crystal	space group	system	theory	remark	result
PdNiSi2	P21/m	-	r2SCAN	-	DOS near EF (about ±0.4 eV) 0.294 states/eV per atom; VRH shear modulus G 77.59 GPa; VRH-averaged elastic modulus E 202.5 GPa; Poisson's ratio from the Hill-averaged bulk and shear moduli 0.305; longitudinal sound velocity vl (polycrystalline) 6.344 km s⁻¹; transverse elastic wave velocity in the polycrystal 3.362 km s⁻¹
Y2CrFe	R3m, #160	Mn_Cr, 1/7 substitution	PBEsol	-	DOS near EF (about ±0.4 eV) 1.127 states/eV per atom
In3AlN2P2	P3m1, #156	Al_P^{0} (next to 4 In), periodic cell with 32 atoms	r2SCAN	-	DOS near EF (about ±0.4 eV) 0.062 states/eV per atom
Zr2TiAl	Fm-3m, #225	-	r2SCAN	-	DOS near EF (about ±0.4 eV) 0.737 states/eV per atom; DOS spin polarization near EF -14.72 %; largest local magnetic moment (spin contribution) 1.785 μB
Nb2VS6	Cm	-	PBEsol	-	DOS near EF (about ±0.4 eV) 0.581 states/eV per atom; DOS spin polarization near EF -13.42 %; largest local magnetic moment (spin contribution) 1.157 μB
SnSi6C	P3m1, #156	-	WC	doubtful: the k-mesh, or the interpolation on it, may be too coarse	DOS near EF (about ±0.4 eV) 0.157 states/eV per atom
MgRuIrGe	F-43m, #216	-	r2SCAN	-	DOS near EF (about ±0.4 eV) 0.387 states/eV per atom
TiWCoPt	Pmmm, #47	V_Ti^{0}, periodic cell with 32 atoms	r2SCAN	-	DOS near EF (about ±0.4 eV) 0.880 states/eV per atom
NbIr2Co	P4/mmm	Fe substituting for Co, 1 in 8	vdW-DF3-opt1	-	DOS near EF (about ±0.4 eV) 0.674 states/eV per atom
CaPd3Au2	P6/mmm, #191	Pt_Pd, 16.7% Pt doping	HSE06	-	DOS near EF (about ±0.4 eV) 0.345 states/eV per atom
TiNb3Co7Cu	R3m, #160	Ag_Cu, 1/4 substitution	HSE12s	-	DOS near EF (about ±0.4 eV) 0.535 states/eV per atom
SrLa3Au4	P4/mmm, #123	-	r2SCAN	-	DOS near EF (about ±0.4 eV) 0.746 states/eV per atom